At the DFT-r2SCAN level, the (101) surface plane of Sc3ZrN3 [C2/m, no. 12] shows a surface energy γ of 1.8 J/m2.
At the DFT-r2SCAN level, TiNb5C5 [Cm] shows a resistivity scaling figure of merit ρ0 × λ of 18.9 10⁻¹⁶ Ω m², a best-axis resistivity scaling figure of merit ρ0 × λ of 17.3 10⁻¹⁶ Ω m², a resistivity times electron mean free path along the axis where the product is largest of 20.7 10⁻¹⁶ Ω m² and a current spin polarization (I_maj − I_min)/(I_maj + I_min) of 0.00 %.
At the Boltzmann equation in r²SCAN+rVV10 level, In4SbP3 [Amm2, no. 38] (remark: without scattering by electrons) shows a r2SCAN Boltzmann-transport lattice thermal conductivity anisotropy (highest/lowest direction) at room temperature of 1.25, a lattice thermal conductivity along the least conductive direction at room temperature (BTE, r2SCAN) of 13.92 W m-1 K-1 and a r²SCAN+rVV10 κl,avg at room temperature of 15.27 W m-1 K-1.
According to Boltzmann equation in r²SCAN, with O's mass set to 108, Ag2O3 [Fdd2, no. 43] (temperature: 300, grain: 20, mass of: O, mass: 108.0) has a directionally averaged κL at room temperature from the r2SCAN phonon BTE with one element's mass altered of 8.08 W m-1 K-1, a r2SCAN Boltzmann-transport lattice thermal conductivity κl along the best-conducting direction at room temperature after mass substitution on one element of 9.83 W m-1 K-1, a minimum over directions of the lattice thermal conductivity κl at room temperature from r2SCAN Boltzmann transport with mass substitution on one element of 5.13 W m-1 K-1, a lattice thermal conductivity anisotropy κ_max/κ_min at room temperature with one element's mass changed (BTE, r2SCAN) of 1.92, an isotopically pure average lattice thermal conductivity at room temperature (r2SCAN, BTE, one element's mass changed) of 8.11 W m-1 K-1 and an average frequency-normalised phonon broadening at room temperature from Boltzmann transport in r2SCAN with a modified mass for one element of 0.70 %.
At the DFT-r2SCAN level, Ba3CoO5 [I4/mcm] shows a bulk modulus K of 78 GPa.
At the DFT-HSE06 level, alpha-Ga4GeO8 shows a κL along a at room temperature (HSE06, BTE) of 9.32 W m-1 K-1, a κL along b at room temperature (BTE, HSE06) of 22.15 W m-1 K-1, a c-axis lattice thermal conductivity at room temperature from the Boltzmann transport equation with HSE06 of 12.64 W m-1 K-1, a MFP below which phonons contribute 50% of κ_lat at room temperature (HSE06, BTE) of 56.6 nm, an isotopically pure mean κL at room temperature (HSE06, BTE) of 15.10 W m-1 K-1 and a 4-phonon scattering normalised by total scattering for heat-transporting modes at room temperature (phonon Boltzmann equation, HSE06 hybrid DFT) of 4.5 %.
At the r²SCAN+D4 level, Bi10Te3 [R-3m] shows a τ_4ph⁻¹/τ_tot⁻¹ for heat-carrying modes (r2SCAN-BTE, T = 300 K) of 27.1 % and a phonon mean free path at which the normalized cumulative κL reaches 0.5 (BTE with r2SCAN, T = 300 K) of 17.2 nm.
At the DD-r²SCANH with spin-orbit coupling level, NaY(SeO3)2 [Pna21, no. 33] shows a theoretical Eg of 7.1 eV.